Calculated properties

Within r2SCAN+rVV10, Pca2₁ HfO₂ with 3.12% Ba on cation sites, compensated by vacancies on 1.56% of O sites ((111) film at -1% biaxial strain, one quasi-random Hf31BaO63 cell, uniform polarization reversal with oxygen crossing the cation planes, through Pbcm) (remark: not checked against measurements) is found to have a polarization reversal barrier of 151.7 meV per formula unit, an energy of the switched state relative to the initial state, with the dopant sites unchanged of -2.6 meV per formula unit, a switched charge density along c divided by two (P_s) of 63.6 μC/cm2 and a spontaneous polarization in the film thickness direction of 37.4 μC/cm2. wurtzite GaN containing 25 at.% scandium relative to total cations ((0001) film at +2% biaxial strain, one quasi-random Ga36Sc12N48 cell, lowest unconstrained path found for polarization reversal in 48 formula units) was studied in LDA (remark: not checked against measurements), where its polarization reversal barrier equals 82.9 meV per formula unit.